Computed values

At the r2SCAN+rVV10 level, NiTh<sub>5</sub>Se<sub>4</sub> (I4/m) shows an average Ni Bader charge of -2.10 e, an average Th Bader charge of 1.65 e and an average Se Bader charge of -1.54 e.
At the r2SCAN level, IrGa (C2/m) shows a volume-specific absorption cross-section σ<sub>abs</sub>/V of a small sphere in H₂O (400–700 nm) of 15 μm²/μm³ and a volume-specific absorption cross-section σ<sub>abs</sub>/V of a small sphere in H₂O (700–1350 nm) of 6.0 μm²/μm³.
According to r2SCAN, the 193Ir Mössbauer spectrum of YIr4B4 (P42/n) has an iridium isomer shift referenced to metallic iridium of 0.11 mm/s.
According to r2SCAN+rVV10, AgGe<sub>4</sub>Te<sub>5</sub> (I4/mmm) has a PDOS(E<sub>F</sub>) of silver 4d orbitals per eV per atom of Ag of 0.18, a PDOS(E<sub>F</sub>) of germanium 4s orbitals per eV per atom of Ge of 0.10, a PDOS(E<sub>F</sub>) of germanium 4p orbitals per eV per atom of Ge of 0.10, a PDOS(E<sub>F</sub>) of tellurium 5s orbitals per eV per atom of Te of 0.012 and a PDOS(E<sub>F</sub>) of tellurium 5p orbitals per eV per atom of Te of 0.38.
At the r2SCAN level, CaIrB (P-6m2) shows a volume-specific absorption cross-section σ<sub>abs</sub>/V of a small sphere in H₂O (400–700 nm) of 9.5 μm²/μm³ and a volume-specific absorption cross-section σ<sub>abs</sub>/V of a small sphere in H₂O (700–1350 nm) of 11 μm²/μm³.
At the r2SCAN level, Sr<sub>4</sub>AgZn<sub>3</sub> (Pmm2) shows a bulk modulus K of 27 GPa.
According to r2SCAN, Hf6NbSn2 (P-62m) has an electronic DOS at the Fermi energy of 0.50 per eV per atom.
At the r2SCAN level, La<sub>4</sub>MgZn<sub>2</sub>Ga (R-3m) shows a plasma energy of 2.88 eV, an rms electron group velocity at E<sub>F</sub> of 2.79 ×10⁵ m/s, a ρ<sub>0</sub> × λ of 18.2 ×10⁻¹⁶ Ω m², a minimum plasma energy ħω_p of 2.68 eV, a ħω_p (max) of 2.98 eV and a ρ<sub>0λ</sub> along the best axis of 17.2 ×10⁻¹⁶ Ω m².
According to r2SCAN, Rh<sub>2</sub>NiGa (P4/mmm) (remark: metallic, and in good metals electrons carry most of the heat) has a ratio of bulk modulus to shear modulus of 2.31, a longitudinal speed of sound of 5.68 km/s, a S-wave velocity V<sub>S</sub> of 2.98 km/s, a v<sub>m</sub> of 3.33 km/s, a T<sub>Debye</sub> of 422 K and a minimum lattice contribution to the thermal conductivity of 1.2 W/(m K).
At the r2SCAN+rVV10 level, dibarium nitride (P-3m1) shows a ρ × λ (worst axis) of 111 ×10⁻¹⁶ Ω m².
According to r2SCAN, Li<sub>2</sub>BaAsP (I4mm) has a cell volume per atom of 21.0 Å3/atom.
According to r2SCAN, AgZn<sub>4</sub>Ga<sub>2</sub> (P1) has a ρ × λ (worst axis) of 21.5 ×10⁻¹⁶ Ω m².